Simulation summary

We ran r2SCAN meta-GGA on a (001) slab of Cu3BaO4 (space group Cmmm) (remark: may be polar) and found that its surface energy per unit area is 0.84 J m-2.
We ran r2SCAN meta-GGA on W4KO12 (space group Im-3m) and found that its atomic volume is 13.2 Å³ per atom.
When SnCu4Te4 (space group P-4) is calculated with r²SCAN+rVV10, the density is 6.40 g/cm^3, the formation energy with respect to competing phases is 68 meV/atom, the cohesive energy (E_coh) is 3.40 eV per atom and the density of states at the Fermi energy is 0.33 per eV per atom.
When InNbF8 (space group I4/m) is calculated with r²SCAN+rVV10, the net magnetic moment μ is 0.00 μB/atom.
When TiSi2O5 (space group P1) is calculated with r²SCAN+U, the max. atomic moment is 1.00 Bohr magnetons and the volume magnetization μ0M is 0.00 T.
When TaInS4 (space group P2/m) is calculated with r²SCAN+rVV10, the net magnetic moment μ is 0.00 μB/atom.
We ran r²SCAN+rVV10 on WZrSe4 (space group P2_1/m) and found that its heat of formation is -0.96 eV per atom.
We ran r2SCAN meta-GGA on PtPd2Fe3 (space group Cmmm) and found that its density is 11.55 g/cm^3, its formation energy with respect to competing phases is 9 meV/atom, its cohesive energy (E_coh) is 4.84 eV per atom and its density of states at the Fermi energy is 0.61 per eV per atom.
When InCoBaO4 (space group Pna2_1) is calculated with r²SCAN+U, the density is 5.35 g/cm^3.
We ran r²SCAN+DMFT at 600 K on Re2RuO6 (space group P2_1/c) (double counting: following, bands: r2scan, kelvin: 600) and found that its relative DMFT spectral weight of the magnetic ions at the poorer gap edge (taken as 0 for no gap or a gap set by a wide band) is 0.00 %.
We ran r2SCAN meta-GGA on Zn2Cu3O5 (space group P222) and found that its density is 5.94 g/cm^3, its formation energy with respect to competing phases is 46 meV/atom and its cohesive energy (E_coh) is 3.95 eV per atom.
We ran HSE06 hybrid DFT on NaAlTe2 (space group Pmc21) and found that its calculated bandgap is 1.97 eV.
We ran r2SCAN meta-GGA on InPd3Si4 (space group R-3m) and found that its net magnetic moment μ is 0.00 μB/atom.
We ran r²SCANh on Ba13Se9S3 (space group R3) and found that its calculated bandgap is 0.14 eV.
When Be8MgP6 (space group P2_1/m) is calculated with diffusion Monte Carlo on cohesion (with LDA's fixed nodes, against r²SCAN), the ΔE_coh (DMC − DFT) is -0.30 eV per atom.
When Be23Si5N22 (space group Pmm2) is calculated with r2SCAN meta-GGA, the atomic volume is 7.3 Å³ per atom.
We ran r²SCAN+rVV10 on Sn2Ga2O5 (space group Cmmm) and found that its density is 5.06 g/cm^3, its formation energy with respect to competing phases is 264 meV/atom and its cohesive energy (E_coh) is 4.61 eV per atom.
We ran r2SCAN meta-GGA on LuLa3O6 (space group P-6m2) and found that its heat of formation is -3.56 eV per atom.
We ran r²SCAN+U on MoFeO3 (space group P6_3/mmc) and found that its density is 5.76 g/cm^3 and its formation energy with respect to competing phases is 16 meV/atom.
In the lab, V2O (phase not stated) shows a formation enthalpy of -456 kJ/mol. We ran r2SCAN meta-GGA on V2O (space group C2/m) and found that its heat of formation is -1.54 eV per atom.
We ran r2SCAN meta-GGA on FeMn2WZr2 (space group Cmcm) and found that its atomic volume is 16.3 Å³ per atom.
When Rh2CoTe6 (space group C2/m) is calculated with r²SCAN+rVV10, the net magnetic moment μ is 0.00 μB/atom.
We ran r2SCAN meta-GGA on the (10-10) surface of hexagonal Mn3Ge (space group P63/mmc) and found that its workfunction is 4.21 eV.
When Ag2CsF5 (space group C2/c) is calculated with r2SCAN meta-GGA, the max. AM spin splitting is 0.24 eV, the average altermagnetic spin splitting is 0.040 eV and the stabilization energy of the best altermagnetic state over the best non-altermagnetic state is 4.8 meV per magnetic atom.